Calculated properties

ordered Cu2HgSi0.5Ge0.5S4 in Pm, no. 6
functional: CHGNet 0.3.0 (machine-learned potential)
wavenumber of the lowest-lying optical phonon at the Brillouin zone centre (negative if imaginary): 19.77 cm⁻¹

Ti-W-Pt-Al compound TiWPtAl3 in Amm2, no. 38, [010] axis strained uniaxially by -2%
functional: DFT (PBEsol)
wavenumber of the lowest-lying optical phonon at the Brillouin zone centre (negative if imaginary): 109.5 cm⁻¹

ordered Sc0.875Ga0.125N in Cmmm, no. 65
functional: DFT (PBEsol)
wavenumber of the lowest-lying optical phonon at the Brillouin zone centre (negative if imaginary): 119.1 cm⁻¹
average lattice thermal conductivity at 300 K: 8.816 W m-1 K-1
κl,avg (300 K, no isotope scattering): 8.824 W m-1 K-1

ordered Ge0.25Si0.75 in P2/m, no. 10, -1.5% biaxial strain parallel to (010), zero out-of-plane strain
functional: Tersoff (force field)
wavenumber of the lowest-lying optical phonon at the Brillouin zone centre (negative if imaginary): 132.3 cm⁻¹

ordered CdS0.4Se0.6 in R3m, no. 160, -0.5% equibiaxial strain in (0001)
functional: PET-OMat-S (machine-learned potential)
wavenumber of the lowest-lying optical phonon at the Brillouin zone centre (negative if imaginary): 25.71 cm⁻¹

Cu-In compound Cu2In3 in P-3m1, no. 164
functional: MACE-MPA-0 (machine-learned potential)
wavenumber of the lowest-lying optical phonon at the Brillouin zone centre (negative if imaginary): 61.56 cm⁻¹

silver indium selenide AgInSe2 in R-3m, no. 166, [1-100] axis strained uniaxially by -0.75%
functional: r2SCAN meta-GGA
wavenumber of the lowest-lying optical phonon at the Brillouin zone centre (negative if imaginary): 31.45 cm⁻¹

Hf-Pt-Au compound HfPtAu2 in P4/mmm, no. 123
functional: DFT (PBEsol)
wavenumber of the lowest-lying optical phonon at the Brillouin zone centre (negative if imaginary): 46.28 cm⁻¹